We ran ωB97X-D3(BJ) on the gas-phase oxidative addition RhCp + CH3OH → RhH(CH3O)Cp and found that its q(Rh) (Hirshfeld, reactant 1) is 0.23 e, its length of the oxygen–hydrogen bond that reacts in the second reactant is 0.96 Å, its O–H Mayer bond order in the second reactant (reacting bond) is 0.98 and its net atomic charge of O in the second reactant from Hirshfeld analysis is -0.26 e.
When substitutional Cu on the Ti site in tetragonal perovskite BaTiO$_3$ is calculated with HSE06 (remark: the perfect host is probably unstable at 0 K; this method missed its lab check on levels), the no-phonon line energy for hole trapping by the defect in charge state -3 is 2.72 eV, the E$_{rel}$ (h⁺ capture at q = -3) is 1.02 eV, the mean energy of the phonons coupled to hole capture by a centre of charge -3 is 73 meV, the lower-bound Huang-Rhys factor for capture of a hole by the defect with charge -3 is 14.0, the classical activation barrier to radiationless hole capture at a centre of charge -3 is 0.71 eV and the peak photon energy emitted if hole capture by the -3 charge state is radiative is 1.70 eV.
We ran optB88-vdW//r2SCAN+rVV10 on bis(cyclopentadienyl)ruthenium adsorbed on F-terminated TiN(111) (a full F monolayer on the sites of the next N layer) (0.93 nm² cell) (remark: not checked against measurements) and found that its molecular E$_{ads}$, negative for exothermic adsorption is -0.58 eV.
We ran LDA on r2SCAN+rVV10 geometries on a shorted capacitor of wurtzite Ga0.67Sc0.33N (0001) between N-ended WN(0001) electrodes (8 cation planes thick, ordered alloy with zigzag chains of the rarer cation, NiAs-type WN strained to fit the film, abrupt single-domain model) (remark: the same calculation in HSE06 missed its lab check; an electrode reconstructed) and found that its electron injection barrier at the electrode from which the polarization points away is 2.60 eV, its Schottky barrier for electrons Φ$_{Bn}$ (P toward the contact) is 2.16 eV, its hole injection barrier at the electrode from which the polarization points away is 0.45 eV and its p-type SBH (polarization into the interface) is 0.89 eV.